Computed values

r2SCAN+D3(BJ) run on NbSe2 (P63mc), uniaxial [11-20] strain of -1% finished: lattice constant a = 3.460 Å, lattice constant c = 25.29 Å, density = 6.396 g/cm³, mean distance to the nearest neighbour = 2.590 Å, shortest distance from Nb to its first shell of neighbours = 2.587 Å, longest distance from Nb to its first shell of neighbours = 2.604 Å [experiment: unstrained NbSe2 (hexagonal, P63/mmc): density 6.3 g/cm³ (298 K)]